Formula; Symmetry; Method; per-atom electron population of the occupied La(5d) states; per-atom electron population of the occupied La(4f) states; Centroid of the occupied La 4f PDOS (E_F = 0) [eV]; per-atom electron population of the occupied Cu(3d) states; Centroid of the occupied Cu 3d PDOS (E_F = 0) [eV]; per-atom electron population of the occupied Ga(4s) states
lanthanum copper gallium selenide (La3CuGaSe7); P63; r2SCAN+rVV10; 1.8; 0.2; -1.24; 9.7; -1.87; 1.0